Simulation summary

HSE06 gives Cu1 Lu1 Si1 (space group P63mc) an energy of formation of -0.69 eV/atom.
LDA gives C1 Ge8 Si1 (space group Imm2) (remark: doubtful: it includes the strain energy of another functional's geometry) an energy of formation of 0.27 eV/atom.
PBEsol gives Ag1 Hg2 In1 S1 Se3 (space group Cm) an energy of formation of -0.27 eV/atom.
optPBE-vdW predicts that Ta3NbN2 (space group P3m1) has an energy of formation of -0.87 eV/atom.
PBEsol gives Al3 As1 P1 Sb1 (space group P3m1) an energy of formation of -0.31 eV/atom.
rMS-RPBEl gives I1 Li1 Pb1 Se1 (space group R3m) an energy of formation of -0.80 eV/atom.
MS-PBEl gives PtCoZnGa (space group F-43m) (remark: not the ground state) an energy of formation of -0.45 eV/atom.
r2SCAN predicts that Hf2Pd3Ag (space group P4mm) has an energy of formation of -0.67 eV/atom.
PBEsol predicts that Cl6 Na1 Rb2 Tl1 (space group R-3) has an energy of formation of -1.51 eV/atom.
r2SCAN gives TiMoInC (space group P-6m2) an energy of formation of -0.50 eV/atom.
r2SCAN gives L12 TiAl3 (space group Pm-3m) an energy of formation of -0.42 eV/atom. When TiAl3 (DO22, I4/mmm) is measured, the formation enthalpy is -146.4 kJ/mol, or -0.3793 eV/atom (298 K).
r2SCAN predicts that Ga1 Sc1 Zr4 (space group Cmmm) has an energy of formation of -0.20 eV/atom.
PBEsol predicts that As1 Ga2 P1 S6 Se2 (space group P1) has an energy of formation of -0.32 eV/atom.
HSE06 gives Fe5 Hf1 (space group F-43m) an energy of formation of -0.09 eV/atom.
HSE06 predicts that B6 Hf2 Zr1 (space group P6/mmm) (remark: doubtful: it includes the strain energy of another functional's geometry) has an energy of formation of -1.11 eV/atom.
rev-vdW-DF2 predicts that Au2 Si1 Te4 Zn1 (space group I-42m) has an energy of formation of 0.00 eV/atom.
GAM predicts that In4 N1 Sb3 (space group Pmm2) has an energy of formation of 0.21 eV/atom.
LAK gives Br2 Hf1 I4 Na2 (space group C2/m) (remark: doubtful: it includes the strain energy of another functional's geometry) an energy of formation of -1.50 eV/atom.
optB86b-vdW predicts that Bi2 K1 Rb1 S4 (space group C2) (remark: doubtful: it includes the strain energy of another functional's geometry) has an energy of formation of -0.87 eV/atom.
PBEsol predicts that Au1 F5 Sr1 (space group P-1) has an energy of formation of -2.27 eV/atom.
LDA gives In1 Ni2 Zn1 (space group P4/mmm) an energy of formation of -0.19 eV/atom.
r2SCAN gives Na2MgSiSe4 (space group I-42m) an energy of formation of -1.11 eV/atom.
WC predicts that Ag2 Mg1 Sn1 (space group P4/mmm) has an energy of formation of -0.15 eV/atom.
r2SCAN predicts that As2 Cd1 P2 Sn2 Zn1 (space group C2) has an energy of formation of -0.22 eV/atom.
HSE06 gives Ca1 Ge1 Zn1 (space group P63/mmc) an energy of formation of -0.56 eV/atom.
r2SCAN predicts that Al1 Cu2 Pt1 (space group I-4m2) has an energy of formation of -0.51 eV/atom.
PET-MAD-S 1.6 (machine-learned potential) gives Au1 In2 Ir1 (space group Fm-3m) an energy of formation of -0.08 eV/atom.
HSE06+D3(BJ) gives rhombohedral Bi2Te3 (space group R-3m) (remark: doubtful: it includes the strain energy of another functional's geometry) an energy of formation of -0.24 eV/atom. Measurements on Bi2Te3 (R-3m) find a formation enthalpy of -78.24 kJ/mol (298 K).
PBEsol+D3(BJ) predicts that Al3 In1 P1 Sb3 (space group R3m) has an energy of formation of -0.07 eV/atom.
rev-vdW-DF2 gives Ge1 I2 Sr4 Te1 (space group P2/m) an energy of formation of -1.44 eV/atom.
mBEEF predicts that CuAu-ordered CuGaTe2 has an energy of formation of -0.34 eV/atom. Experiment gives CuGaTe2 (I-42d) a formation enthalpy of -168.2 kJ/mol.
PET-MAD-S 1.6 (machine-learned potential) gives Ag1 As1 K1 Rb1 (space group P21/m) an energy of formation of -0.49 eV/atom.